We ran HSEsol on SrGa5(11-20) (P6/mmm) (4.6 Å film) (remark: doubtful) and found that its density of states within about 0.2 eV of the Fermi energy is 0.331 states/eV per atom.